Computed values

compound & space group & case & method & remark & minimum vertical separation between the two lowest conduction bands near the CBM (HSE06) [eV] \\
\hline
trigonal TlInTeO$_6$ & P321 & carriers: electrons & DFT-HSE06 & or more & 3 \\
cubic HgGa$_2$O$_4$ & Fd-3m & - & DFT-HSE06 & or more & 3 \\